{"formula": "Ti2Ru3Sb2", "sg": "R3m, rhombohedral", "xc": "LDA", "remark": "doubtful: it includes the strain energy of another functional's geometry", "energy of formation [eV per atom]": -0.55}
{"formula": "MnGaB", "sg": "C2/m, monoclinic", "xc": "r2SCAN", "energy of formation [eV per atom]": -0.04}
{"formula": "Sr2Pt6BC", "sg": "P4mm, tetragonal", "case": "2/2 superlattice", "xc": "r2SCAN", "energy of formation [eV per atom]": -0.49}
{"formula": "CdRu2P", "sg": "Cmcm", "xc": "PET-OMat-S (machine-learned potential)", "energy of formation [eV per atom]": -0.26}
{"formula": "FeNiPd3Au", "sg": "Pmma", "case": "2 + 2 superlattice", "xc": "PET-OMat-S (machine-learned potential)", "energy of formation [eV per atom]": -0.05}
{"formula": "rhombohedral perovskite LaCuO3", "xc": "SevenNet-l3i5 (machine-learned potential)", "energy of formation [eV per atom]": -2.01}
{"formula": "Ba2MoWO8", "sg": "I-4, tetragonal", "case": "1/1 superlattice", "xc": "MS2", "remark": "doubtful: it includes the strain energy of another functional's geometry", "energy of formation [eV per atom]": -2.60}
{"formula": "TaTiIr2Rh2Zn2", "sg": "P-4m2", "case": "1 + 1 superlattice", "xc": "SCAN", "remark": "doubtful: it includes the strain energy of another functional's geometry", "energy of formation [eV per atom]": -0.75}
{"formula": "MnP-type PdGe", "sg": "Pnma", "xc": "HSE06", "energy of formation [eV per atom]": -0.57}
{"formula": "CuAgP2N4", "sg": "I-4, tetragonal", "case": "1/1 superlattice", "xc": "RPA@r2SCAN", "energy of formation [eV per atom]": -0.09}
{"formula": "Pt2Co3Cu3", "sg": "R-3m, rhombohedral", "case": "2/2 superlattice", "xc": "r2SCAN", "remark": "doubtful: it includes the strain energy of another functional's geometry", "energy of formation [eV per atom]": -0.09}
{"formula": "Ag4SiGeS2Te4", "sg": "Cm, monoclinic", "case": "1/1 superlattice", "xc": "HSE06", "energy of formation [eV per atom]": -0.20}
{"formula": "TaMoRh2", "sg": "P4/mmm, tetragonal", "case": "4/4 superlattice", "xc": "SevenNet-l3i5 (machine-learned potential)", "energy of formation [eV per atom]": -0.29}
{"formula": "Cd4S2SeTe", "sg": "I-4", "xc": "BLYP", "remark": "doubtful: it includes the strain energy of another functional's geometry", "energy of formation [eV per atom]": -0.61}
{"formula": "SrMg2CuIn", "sg": "I4mm, tetragonal", "xc": "PBEsol", "energy of formation [eV per atom]": -0.17}
{"formula": "Ti10VCr", "sg": "P-62m, hexagonal", "case": "1/1 superlattice", "xc": "TM", "remark": "doubtful: it includes the strain energy of another functional's geometry", "energy of formation [eV per atom]": 0.12}
{"formula": "Ni3Cd", "sg": "P63/mmc, hexagonal", "xc": "rev-vdW-DF2", "remark": "doubtful: it includes the strain energy of another functional's geometry", "energy of formation [eV per atom]": 0.10}
{"formula": "AgCu2", "sg": "Cmcm", "xc": "MACE-MPA-0 (machine-learned potential)", "energy of formation [eV per atom]": 0.09}
{"formula": "Ti3Pb", "sg": "Pm-3n, cubic", "xc": "r2SCAN+rVV10", "remark": "doubtful: the cells may be in different spin or electronic states, so their differences needn't come from the stated change", "energy of formation [eV per atom]": -0.19}
{"formula": "cubic Laves phase ScAl2", "xc": "r2SCAN", "energy of formation [eV per atom]": -0.54, "experimental value": "formation enthalpy -141.6 kJ/mol, or -0.4892 eV/atom (reaction calorimetry)"}
{"formula": "SnGeSe4", "sg": "P2221, orthorhombic", "case": "4/4 superlattice", "xc": "PBEsol", "energy of formation [eV per atom]": -0.24}
{"formula": "Ta4VW", "sg": "Pmmm, orthorhombic", "case": "1/1 superlattice", "xc": "PBEsol", "energy of formation [eV per atom]": -0.01}
{"formula": "AgCuCoSn", "sg": "Pmmm, orthorhombic", "xc": "SevenNet-0 (machine-learned potential)", "remark": "doubtful: it relaxed to a cell whose proportions differ from the given one's by over 8%", "energy of formation [eV per atom]": 0.15}
{"formula": "CdTiGa2", "sg": "P4/mmm", "xc": "PBEsol", "energy of formation [eV per atom]": -0.28}